{"compound": "B4 OZn", "system": "interstitial carbon atom, q = +1, S = 1/2, n_def = 1 × 10²⁰ cm⁻³, no scattering by free electrons or holes", "method": "r²SCAN + T-matrix and Boltzmann transport", "remark": "this method missed its lab check on dopants that give free carriers; the defect's scattering is probably a little low; leaves out scattering by the defect's spin or reorientation; rough, as an atom is too loosely held to be harmonic", "lattice thermal conductivity at 300 K (perpendicular to c) [W/(m K)]": 30.0, "lattice thermal conductivity at 300 K (along c) [W/(m K)]": 32.4}
{"compound": "cubic In₂O₃", "system": "interstitial nickel atom, 1×10²⁰ cm⁻³ of defects in the +4 charge state, neglecting phonon-carrier scattering", "method": "HSE06 (partly with r²SCAN force constants) + T-matrix and Boltzmann transport", "remark": "the same calculation in r2SCAN missed its lab check on dopants that give free carriers; the defect's scattering is probably a little low", "lattice thermal conductivity at 300 K (free paths limited by boundaries to 20 nm) [W/(m K)]": 2.76, "lattice thermal conductivity at 300 K (free paths limited by boundaries to 100 nm) [W/(m K)]": 3.87, "lattice thermal conductivity at 300 K (free paths limited by boundaries to 1000 nm) [W/(m K)]": 5.95}
{"compound": "c-Si", "system": "interstitial copper atom, neutral charge state, 1 unpaired electron, defect concentration 1 × 10²⁰ cm⁻³", "method": "PBEsol (partly with r²SCAN force constants) + T-matrix and Boltzmann transport", "remark": "the same calculation in r2SCAN missed its lab check; leaves out scattering by the defect's spin or reorientation; sensitive to a small gap between the defect's levels", "lattice thermal conductivity at 300 K (with only the defect's force-constant change, as if it had no mass) [W/(m K)]": 95.5}
{"compound": "w-AlN", "system": "silicon atom occupying a nitrogen lattice site, orientation-averaged, defect charge +1, spin moment 2 μ_B, concentration 1·10²⁰ cm⁻³, neglecting scattering by free electrons and holes", "method": "r²SCAN + T-matrix and Boltzmann transport", "remark": "this method missed its lab check on dopants that give free carriers; leaves out scattering by the defect's spin or reorientation", "lattice thermal conductivity at 300 K (with only the defect's mass change) [W/(m K)]": 307}
{"compound": "zinc-blende GaSb", "space_group": "F-43m", "system": "Hf on Ga's site, charge +1, no free-carrier scattering, 1e20 defects/cm³", "method": "PBEsol (partly with r²SCAN force constants) + T-matrix and Boltzmann transport", "remark": "the same calculation in r2SCAN missed its lab check on dopants that give free carriers; the defect's scattering is probably a little low; the host's gap nearly or wholly closes in this functional", "lattice thermal conductivity at 300 K (free paths limited by boundaries to 20 nm) [W/(m K)]": 2.87, "lattice thermal conductivity at 300 K (free paths limited by boundaries to 100 nm) [W/(m K)]": 4.93, "lattice thermal conductivity at 300 K (free paths limited by boundaries to 1000 nm) [W/(m K)]": 7.66}
{"compound": "m-O₂Zr", "system": "O vacancy, fourfold-coordinated O site, neutral, 1×10²⁰ defects cm⁻³, axes a < b < c", "method": "PBEsol (partly with r²SCAN force constants) + T-matrix and Boltzmann transport", "remark": "the same calculation in r2SCAN missed its lab check; the host's anharmonic force constants fit less well than usual; a lower structure may have been missed; this charge state may not be the stable one", "lattice thermal conductivity at 300 K (along a) [W/(m K)]": 10.0, "lattice thermal conductivity at 300 K (along b) [W/(m K)]": 11.9, "lattice thermal conductivity at 300 K (perpendicular to a and b) [W/(m K)]": 8.92}
{"compound": "diamond-cubic Ge", "space_group": "Fd-3m", "system": "substitutional tellurium, defect charge +1, spin moment 1 μ_B, phonon-electron scattering not included", "method": "r²SCAN + T-matrix and Boltzmann transport", "remark": "this method missed its lab check on dopants that give free carriers; leaves out scattering by the defect's spin or reorientation; sensitive to a small gap between the defect's levels", "lattice thermal conductivity at 300 K (1e17 defects/cm³) [W/(m K)]": 60.3, "lattice thermal conductivity at 300 K (1e18 defects/cm³) [W/(m K)]": 59.7, "lattice thermal conductivity at 300 K (1e19 defects/cm³) [W/(m K)]": 55.0, "lattice thermal conductivity at 300 K (1e20 defects/cm³) [W/(m K)]": 37.8, "lattice thermal conductivity at 300 K (1e21 defects/cm³) [W/(m K)]": 15.9}
{"compound": "corundum (Al₂O₃)", "system": "arsenic atom occupying an oxygen lattice site, charge state 0, 1 unpaired electron, defect density 1e20 cm⁻³, isotropic average", "method": "HSE06 (partly with r²SCAN force constants) + T-matrix and Boltzmann transport", "remark": "the same calculation in r2SCAN missed its lab check; leaves out scattering by the defect's spin or reorientation", "lattice thermal conductivity at 300 K (free paths limited by boundaries to 20 nm) [W/(m K)]": 9.78, "lattice thermal conductivity at 300 K (free paths limited by boundaries to 100 nm) [W/(m K)]": 14.4, "lattice thermal conductivity at 300 K (free paths limited by boundaries to 1000 nm) [W/(m K)]": 20.4}